First-principles data

Compound, Symmetry, System, Method, Result
BaO6Sn2Ti, "P4mm, no. 99", -, DFT (PBEsol), formation energy from the elements -2.32 eV/atom
AsBa2SbSn, "P2_1/m, no. 11", -, DFT (PBEsol), formation energy from the elements -0.83 eV/atom
TiCuGa2, Cmcm, -, DFT (PBEsol), formation energy from the elements -0.31 eV/atom
Ca4Se5Zn, "R-3m, no. 166", -, MACE-MPA-0 (machine-learned potential), Voigt–Reuss–Hill shear modulus 14.11 GPa; modulus of elasticity (Hill average) 38.69 GPa; elastic tensor component C11 70.58 GPa; elastic tensor component C12 46.47 GPa; elastic tensor component C13 31.89 GPa; elastic tensor component C33 90.05 GPa
ordered Ga0.2Al0.8P, "I-4m2, no. 119", -, MACE-MPA-0 (machine-learned potential), formation energy from the elements -0.59 eV/atom
IrSe4Sn, "P2/m, no. 10", -, r2SCAN+D3(BJ), average first-shell bond length around the Se site 2.586 Å
Ag2Ca, "Imma, no. 74", "(001) biaxial strain, ε∥ = +2%, ε⊥ = 0", DFT (r2SCAN), density of states within about 0.2 eV of the Fermi energy 0.376 states/eV per atom; strain energy per atom 6.089 meV/atom; ⟨σ∥⟩ (tension positive) 2.061 GPa
BaCoH6Li, "F-43m, no. 216", -, DFT (PBEsol), cell volume per atom 11.2 Å³/atom
lacunar spinel GaNb4S8, -, -, TM, formation energy from the elements -1.14 eV/atom
AlAuHg2Se4, "I-42m, no. 121", -, DFT (PBEsol), calculated VBM–CBM gap 0.00 eV
Au2Co2O6Te, "C2/m, no. 12", (010) in-plane biaxial strain of +4.5%, OFR2, calculated VBM–CBM gap 0.00 eV
CrCo3Te4, P-43m, -, DFT (PBEsol), cell volume per atom 21.1 Å³/atom
Li2O, Pnma, +3% biaxial strain in the (100) plane, WC, harmonic mean of the directional hole effective masses 1.536 mₑ
C5Si4Ti, "R3m, no. 160", +2% axial strain along [1-100] at fixed cross-section, DFT (r2SCAN), electron effective mass 0.52 mₑ
FeSbSe, P21/c, +1.2% biaxial strain in the (001) plane, PET-OMat-S (machine-learned potential), cell volume per atom 18.4 Å³/atom
In2STe2, "Imm2, no. 44", -, WC, formation energy from the elements -0.33 eV/atom